Simulation summary

crystal	symmetry	case	theory	remark	result
amorphous In-Ga oxide (In:Ga = 1:2)	-	O atom (bonded to 2 In and 1 Ga; 3.75 Å from the defect) at an O vacancy (charge +2; the missing O was bonded to 1 In and 2 Ga; nearest metals Ga at 2.0 Å, Ga at 2.3 Å, In at 2.5 Å, Ga at 2.9 Å and Ga at 3.1 Å)	LAK on r2SCAN geometries	such values missed their lab check; a learned potential made the glass	¹⁷O QCC (C_Q) -4.31 MHz
HfO2 layer on the (001) surface of silicon	-	O atom (bonded to 2 Si at 1.66 to 1.67 Å with an angle of 142°; 1.7 Å from the defect's centre; 0.1 Å into the amorphous HfO2 from the interface) at a Si dangling bond (backed by two Si and one O) (charge 0; spin moment 1 μB; 0.5 Å into the Si from the interface) in a stack	r2SCAN ΔSCF on HSE06 geometries	atoms' shifts narrowly missed their lab check; one small model of the interface; the mean of any spin-split line	O 1s chemical shift relative to the same atom in the absence of the defect -0.08 eV
β-Si3N4(10-10) surface, modified from bare by replacing 2 N with 3 O (6.0 nm⁻²)	-	recoil ejection of SiO3 from the surface, collective kick of the SiO3 unit (shared ligands in) along the surface normal, outward, 1 Si–O and 3 O–Si bonds to the surface, Si at −2.42 Å relative to the highest atom, 1.32 nm² cell, 0 K, one 29.67 eV trajectory	r2SCAN molecular dynamics	-	PE gain (t = 6.35 fs) 4.00 eV; PE gain (t = 13.17 fs) 8.84 eV; PE gain (t = 20.13 fs) 11.92 eV; PE gain (t = 29.11 fs) 14.39 eV; PE gain (t = 39.53 fs) 17.77 eV; PE gain (t = 53.08 fs) 21.57 eV
monoclinic Ga2O3	-	Te-on-O substitution (Te_{O}), charge +1, spin 1/2, on the O site with 3 Ga at a mean 1.91 Å, about Cs symmetry, nucleus: Ga with 3 O at 1.82 to 1.83 Å and 1 Te at 2.51 Å, 2.51 Å from the atom with the most spin	r2SCAN on HSE06 geometries	this charge is never the stable one; the isotropic part lacks core polarization; in a test radical the isotropic part was over 25% off the all-electron value	isotropic hf interaction constant a of ⁶⁹Ga -33.4 MHz; dipolar hyperfine coupling T(⁶⁹Ga) (A∥ = A_iso + 2T) -0.81 MHz
thermal ALD cycle W(CO)6 → purge → SiH4 → purge for WSi2 on Si-terminated WSi2(112) of the tetragonal phase	-	doses: 10 Pa for 2 s then 100 Pa for 10 s, with 5 s purges	a mean-field microkinetic model on r2SCAN+rVV10//rev-vdW-DF2 (worse than guessing on published processes)	this model missed its lab check; growth from the precursor alone may be false; the model has no sink for the precursor's carbon, so any that stays limits growth; saturation is unsure, as dense layers rebuild the surface; unlimited, CVD-like growth from an endless supply of gas, with solid C favoured; not yet steady	net growth per cycle (GPC) of Si at 400 °C 27 atoms/nm²; net growth per cycle (GPC) of W at 400 °C 13 atoms/nm²
amorphous In-Ga-Zn oxide (In:Ga:Zn = 2:1:3)	-	O atom (bonded to 1 In, 1 Ga and 1 Zn; 3.34 Å from the defect) at an O vacancy (charge +2; the missing O was bonded to 2 In and 2 Zn; nearest metals In at 2.4 Å, In at 2.4 Å, Zn at 2.6 Å, Zn at 3.4 Å and Zn at 3.5 Å)	HSE06 on r2SCAN geometries	such values missed their lab check; a learned potential made the glass	¹⁷O QCC (C_Q) 3.40 MHz
rearranged form of amorphous InGaZnO4 with OH	-	recoil ejection of In from the surface, kick along the outward normal to the In atom, which has 6 In-O bonds to the surface and lies 2.19 Å below the highest atom, 1.16 nm² cell at 0 K, one trajectory after a recoil of 10.3 eV, the departing fragment being the kicked atoms with any ligands that hung on them, less any that have broken away	r2SCAN molecular dynamics	may be off, as the trajectory didn't conserve energy well; a learned potential made the glass	height gained by the departing fragment at t = 13.3 fs 0.54 Å; height gained by the departing fragment at t = 26.8 fs 1.04 Å; height gained by the departing fragment at t = 41.8 fs 1.52 Å; height gained by the departing fragment at t = 59.8 fs 2.00 Å; height gained by the departing fragment at t = 83.8 fs 2.51 Å; height gained by the departing fragment at t = 116.8 fs 3.01 Å
gas-phase dissociation Y(OEt)3 → Y(OEt)2 + OEt	-	-	PBE0-D3(BJ)//ωB97X-D3(BJ)	not checked against measurements; a structure keeps a stray imaginary mode	bond dissociation energy (BDE) at 0 K 4.44 eV
tungsten thermal ALD on the W(110) surface by alternating WBr5 and CH3OH pulses	-	doses: 10 Pa for 2 s then 100 Pa for 10 s, with 5 s purges	a mean-field microkinetic model on rev-vdW-DF2 (worse than guessing on published processes)	this model missed its lab check; saturation is unsure, as dense layers rebuild the surface; no growth of W; that may be false, as this functional puts deposition too far uphill	net growth per cycle (GPC) of W at 100 °C 0.00 atoms/nm²; net growth per cycle (GPC) of W at 200 °C 0.00 atoms/nm²
CH3CH2O adsorbed on Mo(110) precovered with 1.7 C6H6 per nm²	-	1.75 nm² cell	RPBE//rev-vdW-DF2	the same calculation in rev-vdW-DF2 missed its lab check on clean surfaces; the clean surface's cell may differ in width	ΔΔE_ads vs. clean surface (positive = weaker binding) 0.29 eV
monoclinic ZrO2	P21/c	C on O's site next to Cl on O's site, charge 0, spin 1/2, on the O site with 4 Zr at a mean 2.21 Å and the O site with 3 Zr at a mean 2.09 Å, about C1 symmetry, nucleus: O with 3 Zr at 2.04 to 2.18 Å, 4.27 Å from the atom with the most spin	r2SCAN on HSE06 geometries	this charge is never the stable one; the sign means little, as η is near 1	electric quadrupole interaction constant eQV_zz/h of O-17 0.37 MHz
decomposition of adsorbed SiH2OCH(CH3)2 to adsorbed CH3CH(CH3)O and adsorbed SiH2 on Si/Ti-terminated Ti5Si3(0001)	-	-	optB88-vdW//rev-vdW-DF2	not checked against measurements; the program warned about an electronic state	energy of reaction with all species adsorbed separately -0.85 eV